First-principles data

compound	symmetry	theory	Sommerfeld coefficient γ [mJ/(mol K²)]
ScAgHg2	Fm-3m	PBEsol with the coupling to phonons	6.56
platinum digermanide	Fm-3m, no. 225	PBEsol with the coupling to phonons	4.91
ScBeSi	P4/nmm, no. 129	PBEsol with the coupling to phonons	5.85
LiZr3P4	Pm-3m, no. 221	PBEsol with the coupling to phonons	8.57
SrPtN	P4_2/mmc, no. 131	PBEsol with the coupling to phonons	2.25
Ac2Cu2I	P-6m2, no. 187	PBEsol with the coupling to phonons	9.63
Zr6TcTe2	P-62m, no. 189	PBEsol with the coupling to phonons	40.73
NaSrAu4	F-43m, no. 216	PBEsol with the coupling to phonons	6.96